{"formula": "In3GaAs3Sb", "sg": "#25", "xc": "r2SCAN meta-GGA", "calculated band gap [eV]": 0.00}
{"formula": "Au2In3Sn", "sg": "#115", "xc": "HSE06 hybrid DFT", "lowest optical phonon at the zone centre (negative if imaginary) [cm⁻¹]": 52.20}